According to hybrid DFT (HSE06), the complex formed by a vacant O site and a substitutional Li impurity at the Mg site in cubic MgO (Fm-3m) (q = 0, S = 1/2, near-C4v symmetry) has a net spin on all the Li atoms of 0.08 electrons, a net spin on all the Mg atoms of 0.69 electrons and a net spin on all the O atoms of 0.23 electrons.

At the PBE0-D3(BJ)/SMD//B3LYP-D4 level, the cleavage of the In–As bond by aqueous OH⁻ in the InCl2(H2O)-AsH2 cluster model of InAs (hydrolysis reaction, 3 additional explicit waters, etchant concentration 1 mol/L) (remark: this method missed its lab check; in ωB97M-V/SMD it lies below a neighboring minimum, so is no barrier from that side; includes the metal's uptake of water; the metal may hold too few waters) shows a Gibbs energy of the second transition state relative to the separated reactants (In-As breaks, 25 °C) of 25.1 kJ/mol.